First-principles data

Q: What does SevenNet-0 (machine-learned potential) give for ordered AgGaS0.5Se1.5 (C2) ((001)-plane biaxial strain: +0.8%) (remark: without LO-TO splitting)?
A: The highest-frequency Γ mode without LO–TO splitting is 288 cm^-1.

Task: estimate the HSE06 result for γ-P3N5 (-2% uniaxial strain parallel to [100]).
Answer: calculated smallest valence-to-conduction band gap at the same k-point 4.901 eV

Q: What does LAK give for PbMg2H6 (P4/mmm)?
A: The volume is 13 Å^3/atom.

Q: What does MS-PBEl give for Pt9Cd2In (P-3m1)?
A: The E_form is -0.2 eV atom⁻¹.

Task: estimate the PBEsol result for LiGaGe (F-43m) (same cell size and shape as LiAlGe).
Answer: DOS within ~0.2 eV of E_F 0.034 states/eV per atom

Q: What does TASK give for Ge3SiO8 (C2/m)?
A: The calculated smallest valence-to-conduction band gap at the same k-point is 3.949 eV.

Task: estimate the LDA result for B3N2P (I-4m2) (remark: doubtful).
Answer: hole effective mass (harmonic mean over directions) 0.291 m_0

Task: estimate the HSE06 result for rhombohedral BiAlO3 (R3c).
Answer: calculated smallest valence-to-conduction band gap at the same k-point 4.159 eV